Simulation summary

formula & system & functional & remark & Zr 3d5/2 BE (vs. E$_{vac}$ of the adsorbate-free surface, one-point calibration to experiment) [eV] \\
\hline
OH-terminated m-ZrO$_{2}$($\bar{1}$11) (4.5 bridging OH nm⁻²) & surface Zr atom (bonded to 6 O; 1.8 Å below the adsorbate-free surface's top heavy atom) beside intact adsorbed GaEt3, coverage 0.75 per nm² & HSE06 ΔSCF on r²SCAN+rVV10 geometries & its lab check passed, but had no case like this; its calibration, in a metal, may not carry over; a bond of the surface opens; less sure for a transition metal in a compound & 186.19 \\